{"compound": "In2Cr2F7", "space_group": "#65", "method": "r2SCAN+U+rVV10", "enthalpy of formation [eV atom⁻¹]": -2.4}
{"compound": "Ba2MgAs2", "space_group": "#36", "method": "r2SCAN+rVV10 and r2SCAN", "maximum e33 over all directions [C/m²]": 0.40, "maximum longitudinal piezoelectric strain coefficient [pC/N]": 13.1, "max. piezo charge constant d (shear mode) [pC/N]": 22.9, "magnitude of the hydrostatic piezoelectric coefficient dh [pC/N]": 0.8, "maximum longitudinal piezoelectric voltage coefficient [mV m/N]": 90.1, "highest electromechanical coupling constant K² (thickness mode) [%]": 2.0}
{"compound": "Ca4DyO(BO3)3", "space_group": "#8", "method": "r2SCAN meta-GGA", "remark": "4f levels left out", "theoretical band gap of the nonpolar reference structure [eV]": 3.37}
{"compound": "V4O5(AsO4)2", "space_group": "#1", "method": "r2SCAN and HSE06", "remark": "signs depend on the cell's orientation", "piezoelectric strain coefficient d11 [pC/N]": -2.6, "piezoelectric strain coefficient d12 [pC/N]": 1.9, "piezoelectric strain coefficient d13 [pC/N]": 1.6, "piezoelectric strain coefficient d14 [pC/N]": -4.6, "piezoelectric strain coefficient d15 [pC/N]": 1.0, "piezoelectric strain coefficient d16 [pC/N]": 4.0}
{"compound": "Bi2P4O13", "space_group": "#15", "method": "r2SCAN meta-GGA", "one-dimensional rms displacement of Bi atoms at 0 K [Å]": 0.032, "one-dimensional rms displacement of P atoms at 0 K [Å]": 0.041, "one-dimensional rms displacement of O atoms at 0 K [Å]": 0.062}
{"compound": "sulvanite Cu3VS4", "space_group": "P-43m", "method": "HSE06 hybrid DFT", "electronic part of the relative permittivity (εel)": 5.98, "refractive index n": 2.44, "n_max − n_min": 0.000, "below-bandgap Fresnel reflectance": 0.176, "electronic polarizability volume [Å³ per formula unit]": 23.1}
{"compound": "BaFe2(P2O7)2", "space_group": "#2", "system": "at 300 K", "method": "r2SCAN+U", "κph ∥ a [W/m·K]": 3.2, "b-axis lattice thermal conductivity [W/m·K]": 3.0, "lattice thermal conductivity along the c axis [W/m·K]": 3.1}
{"compound": "tetragonal yttrium oxychloride", "system": "at 300 K", "method": "r2SCAN meta-GGA", "median vg of heat-carrying phonons along the κ_max direction [km s⁻¹]": 2.5, "median lifetime of heat-carrying phonons along the direction of highest thermal conductivity [ps]": 2.3}
{"compound": "Cu2ZnO4", "space_group": "#227", "system": "at 600 K", "method": "r2SCAN meta-GGA", "phonon frequency at which cumulative κ_lat reaches 50% of the total [cm^-1]": 72, "phonon frequency at which cumulative κ_lat reaches 90% of the total [cm^-1]": 205}
{"compound": "double perovskite Ca2NiWO6", "method": "r2SCAN+U and HSE06", "frequency of the strongest IR mode [cm^-1]": 587, "intensity of the strongest infrared line [km/mol]": 1255, "combined IR intensity of all vibrational modes [km/mol]": 10420, "wavenumber of the highest-lying longitudinal polar phonon [cm^-1]": 772}
{"compound": "Fe2TiO5", "space_group": "Cmcm", "system": "at 600 K", "method": "r2SCAN+U", "median mean free path of heat-carrying phonons [nm]": 35, "κ-weighted median phonon speed [km s⁻¹]": 3.8, "median relaxation time of heat-carrying phonons [ps]": 6.2}
{"compound": "gallium nitride (GaN)", "method": "r2SCAN meta-GGA", "square root of the c-axis mean-square displacement (MSD) of Ga at 298 K [Å]": 0.059, "Ga RMS displacement ⊥ c at 298 K [Å]": 0.057, "square root of the c-axis mean-square displacement (MSD) of N at 298 K [Å]": 0.062, "N RMS displacement ⊥ c at 298 K [Å]": 0.061}
{"compound": "α-Si3N4", "space_group": "P31c", "method": "r2SCAN meta-GGA", "thermal expansion contribution to the band gap temperature coefficient at 300 K [meV/K]": -0.01, "lattice expansion contribution to the zero-point renormalization of the band gap [meV]": -14, "thermal expansion contribution to the band gap renormalization at 300 K (including zero-point expansion) [meV]": -14}
{"compound": "K3Tb(PO4)2", "space_group": "#11", "system": "at 600 K", "method": "r2SCAN meta-GGA", "median mean free path of heat-carrying phonons [nm]": 4.5, "κ-weighted median phonon speed [km s⁻¹]": 2.6, "median relaxation time of heat-carrying phonons [ps]": 1.6}
{"compound": "Zn3Se2S", "space_group": "Cc", "method": "r2SCAN meta-GGA", "remark": "signs depend on the cell's orientation", "electronic EO coefficient r33^el [pm/V]": 2.20, "electronic EO coefficient r11^el [pm/V]": -1.54, "electronic EO coefficient r62^el [pm/V]": 1.54, "electronic EO coefficient r21^el [pm/V]": 1.54, "electronic EO coefficient r42^el [pm/V]": -1.10, "electronic EO coefficient r51^el [pm/V]": -1.09}
{"compound": "Hg-1223 (Ba2Ca2Cu3HgO8)", "space_group": "#123", "method": "r2SCAN meta-GGA", "Δa/a0 in percent at a ΔV/V0 of 1%": 0.23, "percent expansion of the c axis for 1% volume expansion": 0.54}
{"compound": "SrCa(CO3)2", "space_group": "#26", "method": "r2SCAN meta-GGA", "remark": "signs depend on the cell's orientation", "piezoelectric modulus e15 [C/m²]": 0.21, "piezoelectric modulus e24 [C/m²]": 0.10, "piezoelectric modulus e31 [C/m²]": 0.17, "piezoelectric modulus e32 [C/m²]": 0.27, "piezoelectric modulus e33 [C/m²]": -0.14}
{"compound": "BaCu2SiTe4", "space_group": "#23", "method": "r2SCAN + spin-orbit coupling", "remark": "The undoped crystal's own electrons and holes change the coefficient by 10 μV/K or more up to 10¹⁹ per cm³ at 300 K, up to 10¹⁹ at 600 K and up to 10²⁰ at 900 K, and the second set's often at heavier doping and lower temperature too. Those values, of which some even have their sign reversed, hang on the gap, and on giving electrons and holes the same relaxation time. r2SCAN usually makes a gap too narrow. HSE06 gives these bands a gap of 0.59 eV", "Seebeck coefficient along a at zero doping and T = 300 K [uV/K]": -183, "Seebeck coefficient along a at zero doping and T = 600 K [uV/K]": -132, "Seebeck coefficient along a at zero doping and T = 900 K [uV/K]": -112, "intrinsic Seebeck coefficient along the b axis at 300 K [uV/K]": 96, "intrinsic Seebeck coefficient along the b axis at 600 K [uV/K]": 72, "intrinsic Seebeck coefficient along the b axis at 900 K [uV/K]": 56}
{"compound": "Ba3AgSbO6", "space_group": "#167", "method": "r2SCAN meta-GGA", "one-dimensional rms displacement of Ag atoms at 298 K [Å]": 0.143, "one-dimensional rms displacement of Ba atoms at 298 K [Å]": 0.087, "one-dimensional rms displacement of Sb atoms at 298 K [Å]": 0.066, "one-dimensional rms displacement of O atoms at 298 K [Å]": 0.098}
{"compound": "KNa2AuO2", "space_group": "Pnnm", "system": "holes", "method": "r2SCAN + spin-orbit coupling", "remark": "The holes are so heavy that they may hop rather than move in bands, which the calculation assumes", "thermopower S with 1e+18 carriers/cm³ at 900 K [uV/K]": 852, "thermopower S with 1e+19 carriers/cm³ at 900 K [uV/K]": 654, "thermopower S with 1e+20 carriers/cm³ at 900 K [uV/K]": 455, "thermopower S with 1e+21 carriers/cm³ at 900 K [uV/K]": 255}
{"compound": "D03 PrMg3", "method": "r2SCAN meta-GGA", "Tc for a Coulomb pseudopotential of 0.10 with 4f moments neglected [K]": 0.00, "Tc for a Coulomb pseudopotential of 0.16 with 4f moments neglected [K]": 0.00}
{"compound": "InNbO3", "space_group": "R-3", "method": "r2SCAN+rVV10", "theoretical energy band gap [eV]": 0.7}
{"compound": "perrierite-type Sr4Ti5Si4O22", "space_group": "#12", "system": "electrons", "method": "HSE06 + spin-orbit coupling", "thermopower S with 1e+18 carriers/cm³ at 600 K [uV/K]": -581, "thermopower S with 1e+19 carriers/cm³ at 600 K [uV/K]": -383, "thermopower S with 1e+20 carriers/cm³ at 600 K [uV/K]": -186, "thermopower S with 1e+21 carriers/cm³ at 600 K [uV/K]": -33}
{"compound": "FeIn(BO3)2", "space_group": "#148", "system": "at 300 K", "method": "r2SCAN+U", "median mean free path of heat-carrying phonons [nm]": 61, "κ-weighted median phonon speed [km s⁻¹]": 3.8, "median relaxation time of heat-carrying phonons [ps]": 13}